Crystal & System & Method & Remark & Result \\
\hline
TiN(111) with a full monolayer of O at the next-layer N lattice sites and 1/3 ML H bonded to O & reaction O-H* + Zr(NMe2)4 → O-Zr(NMe2)3* + HNMe2 (Zr(NMe2)4 = tetrakis(dimethylamido)zirconium), surface cell area 0.93 nm² & optB88-vdW//r2SCAN+rVV10 & not checked against measurements & reaction energy from the separated reactants to the separated products -2.04 eV \\
ordinary-density a-SiO$_{2}$ constructed with a bond-switching algorithm & one Kr atom & rev-vdW-DF2 on r2SCAN+rVV10 geometries & the same calculation in r2SCAN+rVV10 missed its lab check on average over such films; the glass is a bond-switching model & 5-cell median of the bottleneck energy on the easiest permeation path through the glass, relative to the permeant in vacuum 1.57 eV; overall diffusion barrier along the optimal minimum-energy path (MEP) through the glass, referenced to the lowest-energy site (5-cell median) 1.72 eV \\
low-density amorphous structure of InGaZnO$_{4}$ at 5.24 grams per cubic centimetre & O atom (neighbours Ga at 1.86 Å (which has 3 O), Zn at 1.87 Å (4 O), In at 2.06 Å (6 O); 2.84 Å from the defect) at an O vacancy (charge 0; the missing O was bonded to 1 In, 1 Ga and 1 Zn; nearest metals Ga at 1.4 Å, Zn at 1.8 Å, In at 2.2 Å, Zn at 3.0 Å and In at 3.5 Å) & LAK with a full core hole on r2SCAN geometries & such values missed their lab check; a learned potential made the glass & defect-induced shift of the same atom's O K-edge onset -0.40 eV; ΔE$_{centroid}$ (O K-edge XAS, relative to the same atom without the defect) 0.00 eV \\
gas-phase reaction Ru(allyl)2(CO)2 → Ru(allyl)(CO)2 + allyl & - & a collision-limit estimate on ωB97M(2)//PBE0-D3(BJ) & not checked against measurements; far from the other functionals & upper limit of log10 k∞ (k∞ in s⁻¹) at 200 °C -10.4; upper limit of log10 k∞ (k∞ in s⁻¹) at 300 °C -5.0; upper limit of log10 k∞ (k∞ in s⁻¹) at 400 °C -1.2 \\
F in place of one Rh atom 4.0 Å below the Rh(110) surface & - & RPBE on rescaled rev-vdW-DF2 geometries & the same calculation in rev-vdW-DF2 missed its lab check on pure metals & F_Rh defect formation energy with chemical potentials fixed by gas-phase HF minus ½ H$_{2}$ for F and the elemental solid for Rh 3.80 eV; solute segregation energy (zero at the corresponding site 5.2 Å deep, negative where this site is more stable) 0.03 eV \\
H-covered Si(100)-p(2×1) with all dimers doubly occupied (one H per dimer Si) & O atom (in C2H4O2; bonded to H and C) of reacted acetic acid (inserted into a surface Si-Si bond), surface coverage 0.85 nm⁻² & PBEsol ΔSCF on r2SCAN+rVV10 geometries & other products may be lower & O 1s XPS peak position on a binding-energy scale zeroed at the adsorbate-free surface's vacuum level and calibrated with one measured line 537.62 eV \\
reaction Ru(PhEt)(chd)* + O* → Ru(cyclo[C(CHCH3)CHCHCHCHCH])(chd)* + OH* on Ru(10-11) & PhEt: ethylbenzene, chd: 1,3-cyclohexadiene & RPBE//rev-vdW-DF2 & this method puts whole depositions too far uphill & ΔE$_{rxn}$ (species adsorbed separately) -1.43 eV \\
Ti-doped polar orthorhombic HfO$_{2}$ (Pca2₁) with Ti on 9.38% of cation sites & zero stress, single Hf$_{29}$Ti$_{3}$O$_{64}$ SQS, homogeneous polarization switching via Pbcm, O ions crossing the cation planes & DFT-PBEsol & not checked against measurements & ferroelectric switching barrier 147.0 meV per formula unit; energy offset of the reversed-polarization state from the starting state, without dopant migration 0.2 meV per formula unit; P$_{s}$ along c (ΔP/2) 70.0 μC/cm2 \\
a-Ga-Zn-O (cation ratio Ga:Zn = 1:1) & O atom (neighbours Ga at 1.80 Å (which has 4 O), Zn at 1.88 Å (4 O), Zn at 2.03 Å (4 O)), no defects, quench #2 & HSE06 ΔSCF on r2SCAN geometries & not checked against measurements; a learned potential made the glass & O 1s core-level binding energy shift relative to the O average in the defect-free film -0.23 eV \\
amorphous Ga$_{2}$O$_{3}$ (a-Ga$_{2}$O$_{3}$) & Ga atom (neighbours O at 1.83, 1.83, 1.91, 2.06 and 2.12 Å; nearest metal Ga at 3.11 Å; 5.07 Å from the defect) at an O vacancy holding one H (charge 0; as H on metal; the missing O was bonded to 3 Ga; nearest metals Ga at 1.6 Å, Ga at 2.0 Å, Ga at 2.1 Å, Ga at 3.3 Å and Ga at 3.4 Å) & DFT-r2SCAN & not checked against measurements; a learned potential made the glass; this method's Ga and In couplings were 30 to 70% too small in two measured radicals; the isotropic part lacks core polarization; this form is never the stable one in HSE06 & isotropic ⁶⁹Ga hyperfine interaction A$_{iso}$ 85.7 MHz; principal value of A(⁶⁹Ga) with the smallest magnitude 83.4 MHz; ⁶⁹Ga hyperfine tensor eigenvalue of second-largest magnitude 83.7 MHz; principal value of A(⁶⁹Ga) with the largest magnitude 90.1 MHz \\
gaseous Se(tBu)Cl & name: (tert-butyl)chloroselenium & binary-encounter-Bethe (BEB) theory on Hartree-Fock orbitals with an ωB97M-V threshold & not checked against measurements & rate coefficient for ionization by electron impact (Maxwell–Boltzmann distribution, k_BT_e = 2 eV) 5.7e-16 m³/s; rate coefficient for ionization by electron impact (Maxwell–Boltzmann distribution, k_BT_e = 3 eV) 4e-15 m³/s; rate coefficient for ionization by electron impact (Maxwell–Boltzmann distribution, k_BT_e = 5 eV) 2.5e-14 m³/s; rate coefficient for ionization by electron impact (Maxwell–Boltzmann distribution, k_BT_e = 10 eV) 1.2e-13 m³/s \\
transition state for diffusion of O into the Al-terminated γ-TiAl(110) surface & indices of the four-atom cell, 1.5 O atoms/nm², between its most stable site on the surface and that up to 2.15 Å deep & rev-vdW-DF2 & - & maximum displacement of the host atoms 0.59 Å; deformation energy E$_{def}$ of the host lattice 1.01 eV \\